Task: estimate the r²SCAN+rVV10 result for a short-circuited CoAl/PbTiO$_3$/CoAl (001) heterostructure with Co-terminated CoAl and with PbTiO$_3$ in the tetragonal P4mm phase (16 cation planes thick, ending in TiO2 below and PbO above, CsCl-type CoAl strained to fit the film, abrupt single-domain model, polarized away from the top interface, planes counted from the interface that the polarization points away from) (remark: not checked against measurements).
Answer: layer-resolved density of states at E$_F$ for cation layer 13 0.0040 per eV per cation, layer-resolved density of states at E$_F$ for cation layer 14 0.43 per eV per cation, layer-resolved density of states at E$_F$ for cation layer 15 0.0081 per eV per cation and layer-resolved density of states at E$_F$ for cation layer 16 0.22 per eV per cation